DFT results

r²SCAN run on Ba3In2Bi4 (space group No. 12), +1.5% axial strain along [001] at fixed cross-section finished: average nearest-neighbor distance = 3.210 Å, shortest In nearest-neighbour distance = 2.971 Å, largest In–ligand distance in the first coordination shell = 3.098 Å
HSE run on Pb3CdSe2Te2 (space group No. 166), ε_biax = +1.5% in the (11-20) plane, all other strains zero finished: computed minimum direct band gap = 1.249 eV